Within r²SCAN, ordered Zr2Se0.5S0.5 (space group #12) is found to have a formation energy of -1.13 eV per atom.
Within HSE06, I1 Mg1 Na1 Te1 (space group #156) (remark: doubtful: it includes the strain energy of another functional's geometry) is found to have a formation energy of -1.20 eV per atom.
Within MACE-MPA-0 (machine-learned potential), ScIrRhGa (space group F-43m) is found to have a formation energy of -0.88 eV per atom.
Within BLYP, Ge2 Hf1 V2 Zr1 (space group #107) (remark: doubtful: it includes the strain energy of another functional's geometry) is found to have a formation energy of -0.49 eV per atom.
Within HSE06, N6 Nb1 Ta5 (space group #44) (remark: doubtful: it includes the strain energy of another functional's geometry) is found to have a formation energy of -1.31 eV per atom.
Within HSE06, NbAuAl2 (space group P4/mmm) is found to have a formation energy of -0.35 eV per atom.
Within PET-OMat-S (machine-learned potential), Co1 Fe2 Ni3 (space group #10) is found to have a formation energy of -0.05 eV per atom.
Within PBEsol, Ag1 Al1 Cl6 Cs1 Fr1 (space group #216) is found to have a formation energy of -1.57 eV per atom.
Within LDA, PbHg2MgTe4 (space group I-4) (remark: doubtful: it includes the strain energy of another functional's geometry) is found to have a formation energy of -0.25 eV per atom.
Within HSE06, WNb5C6 (space group P-6m2) is found to have a formation energy of -0.21 eV per atom.
As2 Ge1 Se2 Sn1 (space group #52) was studied in BEEF-vdW, where its formation energy equals -0.19 eV per atom.
Ga12 Mn1 (space group #204) was studied in PBEsol, where its formation energy equals -0.04 eV per atom.
Within vdW-DF-C09, Ba1 Na2 P2 (space group #139) is found to have a formation energy of -0.69 eV per atom.
Within TM, O7 Sb2 Sr2 (space group #74) is found to have a formation energy of -2.31 eV per atom.
Ag1 Br5 Li4 (space group #160) was studied in PBEsol, where its formation energy equals -1.40 eV per atom.
Within HSE06, C3 Si2 Zr1 (space group #44) is found to have a formation energy of -0.10 eV per atom.